Computed values

At the DFT (r2SCAN) level, the interface between Rh and InAlP₂(001) shows an energy per unit interface area of -1.00 J m⁻². According to DFT (r2SCAN), NbSi2 on BP(001) has an energy per unit interface area of 1.92 J m⁻².